DFT results

crystal & case & functional & remark & result \\
\hline
amorphous InGaZnO$_4$ quenched at 3 K/ps & Ga atom (bonded to 4 O and 1 H; to 4 O without the defect; 1.95 Å from the defect) at an O vacancy with one H 2.9 Å away (charge -1; as H on metal; the missing O was bonded to 3 In; the metals nearest to the vacant site are In at 1.9 Å, In at 1.9 Å, In at 2.0 Å, Zn at 2.9 Å and Ga at 3.5 Å) & LAK on r2SCAN geometries & such values missed their lab check; a learned potential made the glass; metals trap two of the electrons, and in HSE06 such forms are almost never as stable as charge +1; includes a lasting rearrangement of the glass & quadrupole coupling C_Q of ⁷¹Ga 6.2 MHz \\
amorphous ternary oxide containing gallium and zinc in a mole ratio of 5 to 1 & Ga atom (with a share of the trapped electrons; neighbours O at 1.89, 1.94 and 2.00 Å; nearest metal Ga at 2.41 Å; 2.54 Å from the defect) at interstitial H (charge -1; as a hydroxyl; nearest metals Zn at 2.5 Å, Ga at 2.5 Å, Ga at 2.6 Å, Ga at 2.6 Å and Ga at 2.8 Å) & HSE06 on r2SCAN geometries & such values missed their lab check; a learned potential made the glass; metals trap two of the electrons & quadrupole coupling C_Q of ⁷¹Ga -30.6 MHz; field-gradient asymmetry η 0.40 \\
a-InGaZnO (In:Ga:Zn = 2:3:1) & Ga atom (bonded to 4 O; to 5 O without the defect; 3.82 Å from the defect) at an O vacancy (charge 0; the missing O was bonded to 1 In, 1 Ga and 2 Zn; nearest metals Ga at 1.3 Å, Zn at 1.8 Å, Zn at 1.9 Å, In at 2.4 Å and In at 3.3 Å) & HSE06 on r2SCAN geometries & such values missed their lab check; a learned potential made the glass & quadrupole coupling C_Q of ⁷¹Ga -5.3 MHz \\
amorphous ternary oxide containing indium and gallium in a mole ratio of 1 to 2 & Ga atom (bonded to 4 O; 3.18 Å from the defect) at an O vacancy (charge 0; the missing O was bonded to 1 In and 2 Ga; nearest metals In at 1.6 Å, Ga at 1.7 Å, Ga at 2.4 Å, Ga at 3.2 Å and Ga at 3.7 Å) & HSE06 on r2SCAN geometries & such values missed their lab check; a learned potential made the glass & quadrupole coupling C_Q of ⁷¹Ga -11.4 MHz \\